rutile GeO2, arsenic–nitrogen defect pair (As_Ge–N_O), charge +1, spin 1/2, about Cs symmetry, nucleus: Ge with 5 O at 1.86 to 1.88 Å and 1 N at 1.97 Å, 1.97 Å from the atom with the most spin
functional: DD-PBE0 on HSE06 geometries
CQ(⁷³Ge): -10.6 MHz
site spin magnetisation (Voronoi-cell integration): -0.007 electrons